At the PBE0 level, the In–Mg complex (In_Hf–Mg_Hf) in m-HfO2 (remark: the host may rearrange around In_Hf–Mg_Hf(0); the host may rearrange around Mg_Hf(+1)) shows a binding energy (positive if they attract) (In_Hf(-1) + Mg_Hf(+1) → In_Hf–Mg_Hf(0)) of 0.91 eV.